{"formula": "rhombohedral K₃NpPu₃Se₈", "sg": "R3̄m", "xc": "r²SCAN+rVV10", "site moments (Np) [μB]": 3.13, "site moments (Pu) [μB]": 4.82}
{"formula": "rhombohedral Mn₃Cr₃Te₈", "sg": "R3̄m", "xc": "r²SCAN+rVV10", "site moments (Cr) [μB]": 3.29}
{"formula": "orthorhombic Ag₂MgF₅", "sg": "Pbcn", "xc": "DFT (r2SCAN)", "site moments (Ag) [μB]": 0.31}
{"formula": "tetragonal CaScBi", "sg": "I4/mmm", "xc": "r²SCAN+rVV10", "site moments (Sc) [μB]": 0.54}